DFT results

orthorhombic LaFeLu2O6 (lanthanum iron lutetium oxide) in No. 38 was studied in GGA-PBE, where its formation energy equals -2.9 eV per atom.
Within GGA-PBEsol, monoclinic Ti3Nb2Cr3N8 (titanium niobium chromium nitride) in No. 6 is found to have a formation energy of -1.2 eV per atom.
Within revTPSS, hexagonal NbReS2Se2 in No. 187 (remark: doubtful: it includes the strain energy of another functional's geometry) is found to have a formation energy of -0.6 eV per atom.
Within GGA-PBE, Pb2CdSe3 in P-3m1 is found to have a formation energy of -0.5 eV per atom.
Within r²SCAN, tetragonal Tl2Pb2CuO6 (thallium lead copper oxide) in No. 139 (remark: doubtful: it includes the strain energy of another functional's geometry) is found to have a formation energy of -0.8 eV per atom.
rhombohedral Sb2Ga3N3As2 in No. 160 was studied in PET-MAD-S 1.6 (machine-learned potential) (remark: doubtful: it includes the strain energy of another functional's geometry), where its formation energy equals -0.1 eV per atom.
Within vdW-DF-cx, cubic perovskite lead zirconate is found to have a formation energy of -2.7 eV per atom.
trigonal Al5InP6 (aluminum indium phosphide) in No. 157 was studied in r²SCAN, where its formation energy equals -0.7 eV per atom.
Within r²SCAN, rhombohedral InGa2AlP4 (indium gallium aluminum phosphide) in No. 160 is found to have a formation energy of -0.5 eV per atom.
NbIr in P4/mmm was studied in r²SCAN, where its formation energy equals -0.6 eV per atom.
orthorhombic ZrMoO4F2 in No. 47 was studied in GGA-PBE, where its formation energy equals -2.6 eV per atom.
tetragonal Rb2LiBiCl6 (rubidium lithium bismuth chloride) in No. 123 was studied in PET-OMat-S (machine-learned potential), where its formation energy equals -1.7 eV per atom.